DFT results

Compound  Space group  Case  Theory  Remark  Result
LuScTi₄Co₆  I4/mmm, tetragonal  -  PET-OMat-S (machine-learned potential)  -  softest optical mode frequency at q = 0 (negative if unstable) 77.87 cm⁻¹
La₄TeSe₃At₄  Cm, monoclinic  -  rVV10  -  softest optical mode frequency at q = 0 (negative if unstable) 34.51 cm⁻¹
Tl₂CdSnTe₃Se  Cm, monoclinic  -  PET-MAD-S 1.6 (machine-learned potential)  -  softest optical mode frequency at q = 0 (negative if unstable) 25.66 cm⁻¹
Sc2GaP  Cmcm  -1% biaxial strain in the (001) plane  r2SCAN  -  softest optical mode frequency at q = 0 (negative if unstable) 83.77 cm⁻¹
ZrMoN  P4/nmm, tetragonal  at 12 GPa  MACE-MPA-0 (machine-learned potential)  -  softest optical mode frequency at q = 0 (negative if unstable) 138.3 cm⁻¹
Li2TiN2  P-3m1  -1.2% uniaxial strain along [1-100]  r2SCAN  -  softest optical mode frequency at q = 0 (negative if unstable) 107.8 cm⁻¹; average ε∞ 8.830; long-wavelength refractive index n∞ averaged over polarisation directions 2.972
Rb2CdGeS4  I-4  on the lattice of K2CdGeS4  r2SCAN  -  softest optical mode frequency at q = 0 (negative if unstable) 44.59 cm⁻¹; average ε∞ 4.271; long-wavelength refractive index n∞ averaged over polarisation directions 2.067; optical anisotropy Δn (ne − no) -0.105
NiSn2  I4/mcm  -  PET-OMat-S (machine-learned potential)  -  softest optical mode frequency at q = 0 (negative if unstable) 75.66 cm⁻¹
La5YIn2N2  I4/mmm  -  HISS  -  softest optical mode frequency at q = 0 (negative if unstable) 44.27 cm⁻¹
RbKNaSb  P6₃mc, hexagonal  -  LDA  -  softest optical mode frequency at q = 0 (negative if unstable) 39.52 cm⁻¹
MnCo₂Al  Fm3̄m, cubic  ε_biax = -0.8% in the (001) plane  HSE06  doubtful  softest optical mode frequency at q = 0 (negative if unstable) 176.6 cm⁻¹
MgZn3Se2Te2  Pm  on the lattice of CdZn3Se2Te2  PET-OMat-S (machine-learned potential)  -  softest optical mode frequency at q = 0 (negative if unstable) 40.28 cm⁻¹
CaAg2In  Fm-3m  at 4.5 GPa  HSE06  -  softest optical mode frequency at q = 0 (negative if unstable) 80.04 cm⁻¹
BaFe₂Si₂N  I4/mmm, tetragonal  -  r2SCAN  -  softest optical mode frequency at q = 0 (negative if unstable) 137.8 cm⁻¹
Mg₃Zn₂SeTe₄  R3m, rhombohedral  -  r2SCAN  -  softest optical mode frequency at q = 0 (negative if unstable) 26.46 cm⁻¹
Cs₂AuCl  R3m, rhombohedral  -  r2SCAN  -  softest optical mode frequency at q = 0 (negative if unstable) 43.22 cm⁻¹
NiZn₂  P3̄m1, trigonal  -  PET-OMat-S (machine-learned potential)  -  softest optical mode frequency at q = 0 (negative if unstable) 92.39 cm⁻¹
Ga₄In₂PSb₅  P3m1, trigonal  -  PBEsol  -  softest optical mode frequency at q = 0 (negative if unstable) 25.04 cm⁻¹
Ca2ZnF6  P-3m1  -  PBEsol  -  softest optical mode frequency at q = 0 (negative if unstable) -177.3 cm⁻¹; average ε∞ 2.612; long-wavelength refractive index n∞ averaged over polarisation directions 1.616; optical anisotropy Δn (ne − no) 0.009
CsRb₃S₂  P4̄m2, tetragonal  -  PBEsol  -  softest optical mode frequency at q = 0 (negative if unstable) 44.09 cm⁻¹; average ε∞ 3.369; average lattice thermal conductivity at 300 K 1.367 W/m·K; κL perpendicular to c at 300 K 1.412 W/m·K; κL,c(300 K) 1.278 W/m·K; mean κ_lat of the monoisotopic crystal at T = 300 K 1.370 W/m·K
ZrMnCoGe  F4̄3m, cubic  ε_biax = +1.5% in the (001) plane  PBEsol  -  softest optical mode frequency at q = 0 (negative if unstable) 184.3 cm⁻¹
Pd₅ZnAs  P4/mmm, tetragonal  -  HSE06  -  softest optical mode frequency at q = 0 (negative if unstable) 85.17 cm⁻¹
TaNb₂Pt₃  P4/mmm, tetragonal  -  PBEsol  -  softest optical mode frequency at q = 0 (negative if unstable) 73.90 cm⁻¹; basal-plane ρe-ph at 300 K 9.728 μΩ·cm; phonon-limited resistivity along the c axis at 300 K 11.32 μΩ·cm; electron-phonon coupling parameter 0.335; 300 K electron mean free path 9.262 nm
HfNi₂Si₂  I4/mmm, tetragonal  at 15 GPa  r2SCAN  -  softest optical mode frequency at q = 0 (negative if unstable) 163.2 cm⁻¹
BeZnSeTe  R3m, rhombohedral  -  SevenNet-l3i5+D3(BJ) (machine-learned potential)  -  softest optical mode frequency at q = 0 (negative if unstable) 31.09 cm⁻¹
SrCaSb  I4/mmm  at 6 GPa  PBEsol  -  softest optical mode frequency at q = 0 (negative if unstable) 67.09 cm⁻¹
YAgSSe  R3̄m, rhombohedral  -  r2SCAN+D3(BJ)-ATM  -  softest optical mode frequency at q = 0 (negative if unstable) 53.77 cm⁻¹; average ε∞ 7.421; long-wavelength refractive index n∞ averaged over polarisation directions 2.724; optical anisotropy Δn (ne − no) 0.034
RbPdH₃  P6₃/mmc, hexagonal  -  r2SCAN  -  softest optical mode frequency at q = 0 (negative if unstable) -240.4 cm⁻¹
C  R3̄m, rhombohedral  [0001] axis strained uniaxially by +3.6%  vdW-DF-C09  -  softest optical mode frequency at q = 0 (negative if unstable) 34.32 cm⁻¹
wurtzite ZnS  P63mc  +2.25% shear strain between [1-100] and [0001]  HSE06  -  softest optical mode frequency at q = 0 (negative if unstable) 72.58 cm⁻¹
MgMoO4  P21/c  -  HSE06  -  softest optical mode frequency at q = 0 (negative if unstable) 15.16 cm⁻¹
InGaSTe₂  Cc, monoclinic  ε_biax = -0.5% in the (001) plane  PBEsol  -  softest optical mode frequency at q = 0 (negative if unstable) 35.54 cm⁻¹